We ran PBEsol on BeMgZnTe3 in P3m1 and found that its CBM effective mass is 0.14 m₀.